Simulation summary

Q: What does detailed balance with unit sticking on RPBE//rev-vdW-DF2 give for HCHO adsorbed on Si-terminated MnP-type RhSi(011) (axes b < a < c) (remark: the same calculation in rev-vdW-DF2 missed its lab check on binding energies)?
A: The log10 of the desorption rate constant in s⁻¹ at 200 °C is 8.0, the log10 of the desorption rate constant in s⁻¹ at 300 °C is 9.5 and the log10 of the desorption rate constant in s⁻¹ at 400 °C is 10.6.

Q: What does detailed balance with unit sticking on rev-vdW-DF2 give for NH3 adsorbed on Mo/N-terminated β-Mo2N(001) (remark: this method missed its lab check on binding energies; the program warned about an electronic state)?
A: The log10 of the desorption rate constant in s⁻¹ at 200 °C is 2.6, the log10 of the desorption rate constant in s⁻¹ at 300 °C is 4.8 and the log10 of the desorption rate constant in s⁻¹ at 400 °C is 6.3.

Q: What does detailed balance with unit sticking on optB88-vdW//rev-vdW-DF2 give for MoOI adsorbed on Mo(111) (remark: the same calculation in rev-vdW-DF2 missed its lab check on binding energies)?
A: The log10 of the desorption rate constant in s⁻¹ at 200 °C is -56.9, the log10 of the desorption rate constant in s⁻¹ at 300 °C is -43.8 and the log10 of the desorption rate constant in s⁻¹ at 400 °C is -34.6.

Task: estimate the detailed balance with unit sticking on rev-vdW-DF2 result for adsorbed SiF$_{3}$CH$_{3}$ on Si-terminated tetragonal WSi$_{2}$(112) (remark: this method missed its lab check on binding energies).
Answer: log10 of the desorption rate constant in s⁻¹ at 200 °C 12.9, log10 of the desorption rate constant in s⁻¹ at 300 °C 13.2 and log10 of the desorption rate constant in s⁻¹ at 400 °C 13.4

Q: What does detailed balance with unit sticking on rev-vdW-DF2 give for SiHI$_{3}$/Mo$_{3}$Si(110) (Si-terminated) (remark: this method missed its lab check on binding energies)?
A: The log10 of the desorption rate constant in s⁻¹ at 200 °C is -6.5, the log10 of the desorption rate constant in s⁻¹ at 300 °C is -2.4 and the log10 of the desorption rate constant in s⁻¹ at 400 °C is 0.4.

Task: estimate the detailed balance with unit sticking on r2SCAN+rVV10//rev-vdW-DF2 result for CH$_{3}$C(CH$_{2}$)NCCH$_{2}$/CoSi$_{2}$(111) (Si-terminated) (remark: the same calculation in rev-vdW-DF2 missed its lab check on binding energies).
Answer: log10 of the desorption rate constant in s⁻¹ at 200 °C -9.1, log10 of the desorption rate constant in s⁻¹ at 300 °C -4.2 and log10 of the desorption rate constant in s⁻¹ at 400 °C -0.8

Q: What does detailed balance with unit sticking on r2SCAN+rVV10//rev-vdW-DF2 give for an HEtCp molecule adsorbed on the (211) surface of rhodium (EtCpH: 1-ethylcyclopentadiene) (remark: the same calculation in rev-vdW-DF2 missed its lab check on binding energies; the slab's lower magnetic state isn't used)?
A: The log10 of the desorption rate constant in s⁻¹ at 200 °C is -16.8, the log10 of the desorption rate constant in s⁻¹ at 300 °C is -10.6 and the log10 of the desorption rate constant in s⁻¹ at 400 °C is -6.3.

Task: estimate the detailed balance with unit sticking on RPBE//rev-vdW-DF2 result for Hacac adsorbed on Si-terminated PtSi(011) (axes b < a < c) (Hacac: acetylacetone (enol)) (remark: the same calculation in rev-vdW-DF2 missed its lab check on binding energies).
Answer: log10 of the desorption rate constant in s⁻¹ at 200 °C 11.4, log10 of the desorption rate constant in s⁻¹ at 300 °C 12.6 and log10 of the desorption rate constant in s⁻¹ at 400 °C 13.4

Task: estimate the detailed balance with unit sticking on RPBE//rev-vdW-DF2 result for Ru(10$\bar{1}$1) with adsorbed RuO$_{3}$ (remark: the same calculation in rev-vdW-DF2 missed its lab check on binding energies).
Answer: log10 of the desorption rate constant in s⁻¹ at 200 °C -23.1, log10 of the desorption rate constant in s⁻¹ at 300 °C -15.8 and log10 of the desorption rate constant in s⁻¹ at 400 °C -10.8

Q: What does detailed balance with unit sticking on optB88-vdW//rev-vdW-DF2 give for c-CH$_{2}$CH$_{2}$CH$_{2}$CH$_{2}$CH$_{2}$/Ni(111) (remark: the same calculation in rev-vdW-DF2 missed its lab check on binding energies)?
A: The log10 of the desorption rate constant in s⁻¹ at 200 °C is 9.3, the log10 of the desorption rate constant in s⁻¹ at 300 °C is 10.4 and the log10 of the desorption rate constant in s⁻¹ at 400 °C is 11.1.

Task: estimate the detailed balance with unit sticking on RPBE//rev-vdW-DF2 result for TaI$_{3}$/TaSi$_{2}$(10$\bar{1}$2) (Si-terminated) (remark: the same calculation in rev-vdW-DF2 missed its lab check on binding energies; the surface itself rearranges).
Answer: log10 of the desorption rate constant in s⁻¹ at 200 °C -17.3, log10 of the desorption rate constant in s⁻¹ at 300 °C -11.0 and log10 of the desorption rate constant in s⁻¹ at 400 °C -6.6

Task: estimate the detailed balance with unit sticking on rev-vdW-DF2 result for AlH$_{2}$I adsorbed on Al-terminated γ-TiAl(110) (remark: this method missed its lab check on binding energies; a bond is so stretched that an adsorbate may be little more than its pieces).
Answer: log10 of the desorption rate constant in s⁻¹ at 200 °C -5.8, log10 of the desorption rate constant in s⁻¹ at 300 °C -1.8 and log10 of the desorption rate constant in s⁻¹ at 400 °C 1.0